First-principles data

| formula | case | method | remark | log₁₀(k_−1/s⁻¹), reverse step, per site with θ = 1 for each reacting adsorbate, T = 300 °C |
|---|---|---|---|---|
| reaction Rh(EtCp)(cod)* → Rh(EtCp)* + cod* on Rh(211) | cod: 1,5-cyclooctadiene | harmonic transition-state theory on RPBE//rev-vdW-DF2 | an adsorbate's ring lies on the surface, and has nearly left its metal; the barrier may be far too high, as the path may not begin at the reactant's lowest pose; DFT didn't follow the whole path | -10.8 |